DFT results

MgPdGa [P-62m] by DFT-PBEsol -> formation energy -0.58 eV/atom
rocksalt tantalum carbide [Fm3̄m], substitutional Cu impurity at the Ta site (Cu(Ta)), 1 of 16 replaced by vdW-DF2 (remark: doubtful: it includes the strain energy of another functional's geometry) -> substitution energy 3.75 eV
CaYIr4 [F-43m], Sr substituting for Y, 1 in 4 by PET-OMat-S (machine-learned potential) -> substitution energy 1.62 eV
Mo₈NbSi₆V [C2], neutral Si-site vacancy (v(Si)) (next to 8 Mo and 2 Si), 32-atom supercell, referenced to the pure elements by DFT-HSE06 (remark: doubtful: it includes the strain energy of another functional's geometry) -> formation energy 2.58 eV
Cs2SeF2Cl4 [I4/mmm], neutral Cs vacancy, 36-atom cell, from the pure elements by DFT-PBEsol -> formation energy 5.02 eV
Al₄AuBa₂Pd [Amm2] by DFT-r2SCAN -> lattice constant a 7.453 Å, lattice constant b 4.303 Å, lattice constant c 12.49 Å
CoFe₄Ge₂Ir [P4̄m2] by r²SCAN+rVV10 -> density of states within about 0.4 eV of the Fermi level 0.556 states/eV per atom, spin polarisation near the Fermi level -27.66 %, largest spin moment on one atom 2.936 μB
RuTa₂(001) surface [I4/mmm], 9.7 Å thick by DFT-PBEsol -> work function 4.27 eV
CNTiV [R3m], neutral N-site vacancy (v(N)) (next to 3 Ti and 3 V), supercell of 32 atoms by DFT-PBEsol -> density of states within about 0.4 eV of the Fermi level 0.465 states/eV per atom
Hf₂S₃Se [P3̄m1], two-dimensional (2D) nanosheet, thickness 1 layer by vdW-DF3-opt2 -> calculated smallest direct gap 0.898 eV
Br₃CsK₂ [I4/mmm] by HSEsol -> calculated band gap 5.33 eV
GeLa₂OSnY₂ [Cmcm] by DFT-PBEsol -> volume 24.8 Å³/atom
Cu2InSn [Pmmn], (001) surface, 21.3 Å film by DFT-PBEsol -> density of states within about 0.2 eV of the Fermi level 0.376 states/eV per atom
Ag₁₅Pt₁₉Zn₂ [Cm], dopant pair: middle by BEEF-vdW (remark: doubtful: it includes the strain energy of another functional's geometry) -> interaction energy of the pair (negative for attraction) -0.118 eV
SrAgCrSe3 [P21/m], Pb substituting for Ag, 1 in 4 by DFT-PBEsol -> net spin moment of the cell 13 μB, largest spin moment on one atom 3.180 μB
NbTe₅ [Cmcm], neutral antisite Te on the Nb sublattice (Te(Nb)), Nb-rich case, periodic cell with 36 atoms by mBEEF (remark: doubtful: it includes the strain energy of another functional's geometry) -> formation energy 3.19 eV
Ta3Nb3W4Mo2 [I4/mmm] by MACE-MPA-0 (machine-learned potential) -> transverse speed of sound in a polycrystal 2.445 km/s, elastic Debye temperature 318.6 K
CoNiRh₂Sc₄ [C2/m] by BEEF-vdW -> density of states within about 0.4 eV of the Fermi level 0.609 states/eV per atom
MoTiV₄ [Cmmm] by DFT-HSE06 -> density of states within about 0.4 eV of the Fermi level 0.853 states/eV per atom, energy of mixing from V5Mo and Ti5Mo in the Cmmm structure 21.54 meV/atom
α-AuTi(100) surface, 9.9 Å thick by PET-OMat-S (machine-learned potential) -> surface energy 1.73 J/m2
Au₂BrCs₃(110) surface [P4/mmm], 8.9 Å thick by DFT-r2SCAN -> ionization potential 4.19 eV
Ir₂O₆Y [P3̄1m] by MACE-MPA-0 (machine-learned potential) (remark: not the ground state) -> lowest optical phonon at the zone centre (negative if imaginary) 121.3 cm⁻¹
zirconia(010) surface [C2/m], 7.4 Å thick by r²SCAN+D3(BJ)-ATM -> electron affinity 2.38 eV [observed: ZrO2 (phase not stated): electron affinity 2.5 eV]
MoSeTe [P6₃mc], two-dimensional (2D) nanosheet, thickness 1 layer by evGW0@r²SCAN -> calculated band gap 2.11 eV